Compound & Space group & Case & Method & Remark & Result \\
\hline
Ce-alloyed polar Pca2₁ HfO$_2$ with Ce on 37.5% of cation sites & - & stress-free, Hf$_{20}$Ce$_{12}$O$_{64}$ SQS supercell, one configuration & HSE & not checked against measurements; the polar phase is strongly distorted & lattice constant a 5.352 Å; lattice constant b 5.193 Å; lattice constant c 5.214 Å \\
ZnInGaO$_4$ (indium gallium zinc oxide) & R3m, #160 & Si substitutional on In & DD-RSH-CAM & a further charge may be stable; this method missed its lab check & highest stable charge 1 e; lowest stable charge 0.00 e \\
h-BN-like GaN with 33.3% Sc substitution on the cation sublattice, layers constrained to be planar & - & epitaxially strained to the (0001) plane of the wurtzite phase at +1% biaxial strain, single Ga$_{32}$Sc$_{16}$N$_{48}$ SQS & LDA & not checked against measurements & energy relative to the wurtzite film 252.4 meV per formula unit \\
SiHCl⁻ + Cl dissociation channel of electron attachment to an isolated SiHCl$_2$ molecule & - & - & B2GP-PLYP-D3(BJ)//ωB97X-D3(BJ) & not checked against measurements & thermochemical threshold energy at 0 K 2.25 eV \\
the aqueous oxidation of the Si-Si bond of SiHF-Si on an edge of a ten-atom cage cut from silicon and capped with H, as on a (100) face (a cluster model of silicon) by H2O2 & - & 3 further explicit waters, etchant at 1 mol/L, multistep oxidation & PBE0-D3(BJ)/SMD//B3LYP-D4 & this method missed its lab check & Gibbs energy barrier at 25 °C (largest rise from the reactants or any minimum reached first) 78.4 kJ/mol; log10 of the Eyring rate per bond in s⁻¹ (25 °C, 1 mol/L of etchant) -0.9 \\
antiparallel bilayer of WSi2N4 on MoSi2N4 in AbBcBbA CbBaBbC stacking & - & sites labeled bottom to top, uppercase for anions and lowercase for cations, strained to the same lattice parameter & rev-vdW-DF2 & not checked against measurements & electrostatic potential step (vacuum above minus below) 1.3 mV; interlayer shear mode of rigid layers 8.4 cm-1; interlayer breathing mode of rigid layers 28.0 cm-1 \\
clean Cu(111) surface & - & O atom (bonded to N, and to Cu of the surface; one of 2 alike) of intact adsorbed NO2, adsorbed at an areal density of 1.14/nm² & r²SCAN ΔSCF on r²SCAN+rVV10 geometries & - & core-level O 1s binding energy (from the Fermi level, calibrated to one measured line) 531.57 eV \\
gas-phase dissociation Si(OtBu) → Si + OtBu & - & - & ωB97M-V//ωB97X-D3(BJ) & not checked against measurements & bond dissociation energy at 0 K 4.62 eV \\
sapphire (alumina) & - & Ca substitutional on Al, 1×10²⁰ cm⁻³ of defects in the -1 charge state, neglecting phonon-carrier scattering & r²SCAN + T-matrix and Boltzmann transport & this method missed its lab check on dopants that give free carriers; the defect's scattering is probably a little low & lattice thermal conductivity at 300 K (perpendicular to c) 31.6 W/(m K); lattice thermal conductivity at 300 K (along c) 31.6 W/(m K) \\
gas-phase reaction Ru(acac)2(cod) + H2 → RuH(acac)(cod) + Hacac & - & acac: acetylacetonato, cod: 1,5-cyclooctadiene & r²SCAN-D4//ωB97M-V & not checked against measurements; oxidative addition wasn't searched & activation enthalpy at 298 K (one step, from separated reactants) 90.3 kJ/mol \\
InAl$_7$N$_8$ & Cm, #8 & Sb substitutional on Al, chemically ordered alloy, 2a site, 4 N neighbors, mean bond length 1.91 Å, elemental reservoirs & r²SCAN with HSE06 band edges & not checked against measurements & formation energy with Fermi level in mid gap 5.53 eV; most stable charge with Fermi level in mid gap 2 e \\
amorphous Si$_3$N$_4$ with 4.3 NH$_2$ and 4.3 NH per 100 Å² of surface & - & tetrakis(ethylmethylamido)hafnium adsorbed on a full inhibitor layer of acetic acid (bound by AcOH + NH2* → C2H3O2* + NH3; 4.3 per nm²), 1.16 nm² surface unit cell & r²SCAN+rVV10 & crowded by its periodic images; one patch of a glass that a learned potential made; the slab has a lower form & shortest distance from the molecule's Hf to an inhibitor's H 3.29 Å; height of the precursor's Hf above the undisturbed layer's top heavy atom 2.3 Å; net Bader charge of the adsorbed molecule 0.02 e \\
TS1 (Ge(OH)$_3$-OGeH$_3$ + HCl, Ge–O cleavage, GeO$_2$ cluster model, aq.) & - & 3 further explicit waters, etchant at 1 mol/L, its parts already together, associative path; at this point: Ge-Cl forms and H transfer & ωB97M-V/SMD//B3LYP-D4 & - & Ge-O Wiberg bond order (bond to the leaving group) 0.56; intrinsic atomic orbital charge on the central Ge 1.63 e; intrinsic atomic orbital charge on the leaving O -0.84 e; Ge-Cl Wiberg bond order (forming bond) 0.50 \\
bare (100) face of TiN & - & HfCl4 adsorbed on a full inhibitor layer of aniline (bound by aniline → C6H6N* + ½ H2; 4.5 per nm²), 1.78 nm² surface unit cell & rev-vdW-DF2//r²SCAN+rVV10 & not checked against measurements & molecular adsorption energy (negative if bound) -0.25 eV \\
dissociative electron attachment to gas-phase AlH(SH) producing AlH⁻ and SH & - & - & PBE0-D3(BJ)//ωB97X-D3(BJ) & not checked against measurements & thermochemical threshold energy at 0 K 2.44 eV \\
reaction Al(EtCp)Cl2* → Al(EtCp)Cl* + Cl* on Al/Ni-terminated NiAl(110) & - & - & rev-vdW-DF2 & this method puts whole depositions too far uphill & reaction energy (each species adsorbed separately) 0.18 eV \\
3C-SiC (F-43m) with Bi on 0.926% of the C sites (4.5×10²⁰ cm⁻³) & - & periodic array of neutral dopants, at the undoped r2SCAN lattice & r²SCAN & not checked against measurements & change from spin-orbit coupling in the Fermi level's depth in the band (undoped host with as many electrons in rigid bands) -0.001 eV \\
Si(100)-(2×1), with one NH2 and one H on each dimer, and every NH2 on the same side of the row & - & C atom (in C9H24HfN3; bonded to 2 H, N and C; one of 3 alike) of the adsorbed product of the step N-H* + Hf(NEtMe)4 → N-Hf(NEtMe)3* + HNEtMe, coverage 0.85 per nm² & r²SCAN+rVV10 & the product may have lower forms & shortest bond length C-H 1.10 Å; longest bond length C-H 1.11 Å; bond length C-N 1.46 Å; bond length C-C 1.53 Å; height above the adsorbate-free surface's top heavy atom 2.2 Å \\
baddeleyite (zirconia) & - & native Zr interstitial, charge +3, spin 1/2, about C1 symmetry, nucleus: O with 4 Zr at 2.07 to 2.30 Å, 4.02 Å from the atom with the most spin & r²SCAN on HSE06 geometries & in a test radical the isotropic part was over 25% off the all-electron value & isotropic ¹⁷O hyperfine coupling a -1.88 MHz; axial ¹⁷O hyperfine coupling b (A∥ = a + 2b) -2.21 MHz \\
Si at the Mo(110)/TiN(111) coincidence interface with Ti-terminated TiN & - & one solute per 0.98 nm² of interface, lattice-matched at 14:13 surface cells with a 0.8° twist, mismatch strain of 0.2% and -2.7% taken up by TiN & GGA-PBEsol & the same calculation in r2SCAN missed its lab check; an idealized interface, with no sites tried inside the TiN & Rice-Wang change in the work of separation per solute atom (negative if embrittling) (solute on the Mo fracture surface) -0.67 eV \\
zincblende silicon carbide & - & Cd substitutional on Si, charge state +1, 3 unpaired electrons, free-carrier scattering neglected, defect concentration 1 × 10²⁰ cm⁻³ & r²SCAN + T-matrix and Boltzmann transport & this method missed its lab check on dopants that give free carriers; the defect's scattering is probably a little low; leaves out scattering by the defect's spin or reorientation & mean phonon-defect scattering rate from the force-constant change alone (2 THz) 0.25 ns⁻¹; mean phonon-defect scattering rate from the force-constant change alone (3 THz) 1.4 ns⁻¹; mean phonon-defect scattering rate from the force-constant change alone (4 THz) 5.2 ns⁻¹; mean phonon-defect scattering rate from the force-constant change alone (6 THz) 71 ns⁻¹; mean phonon-defect scattering rate from the force-constant change alone (8 THz) 140 ns⁻¹; mean phonon-defect scattering rate from the force-constant change alone (12 THz) 79 ns⁻¹ \\
Si3N4 on Si(001) & - & added F atom (bonded to 1 N at 1.43 Å; 0.7 Å into the Si from the interface) at an N dangling bond (backed by two Si) with added F (charge 0; at the interface) in a stack & HSE & one small model of the interface & intrinsic-atomic-orbital (IAO) charge of F (ground state) -0.23 e \\
clean m-HfO$_2$($\bar{1}$11) & - & F atom (bonded to Hf of the surface; accepting an H bond from O) of reacted HF (split into F (on Hf) and H (on O)), adsorbed at an areal density of 0.76/nm² & r²SCAN ΔSCF on r²SCAN+rVV10 geometries & its lab check passed, but had no case like this; other products may be lower & core-level F 1s binding energy (from the vacuum level of the adsorbate-free surface, calibrated to one measured line) 689.18 eV \\
amorphous mixed oxide of indium, gallium and zinc in the atomic proportions 4:2:3 & - & O atom (bonded to 2 In and 2 Ga; 3.43 Å from the defect) at an O vacancy holding one H (charge +1; as H on metal; the missing O was bonded to 3 In; nearest metals In at 2.1 Å, In at 2.2 Å, In at 2.4 Å, In at 3.1 Å and In at 3.2 Å) & r²SCAN & such values missed their lab check; a learned potential made the glass; the sign means little, as η is near 1 & quadrupole coupling C_Q of ¹⁷O -2.05 MHz; field-gradient asymmetry η 0.98 \\